Crystal; Space group; Method; Electron effective mass [m_e]
rhombohedral Tl₃AsSe₃; R3m, rhombohedral; RPBE; 0.25
rhombohedral Sr₂HfZrO₆; R3m, rhombohedral; DFT-PBEsol; 0.64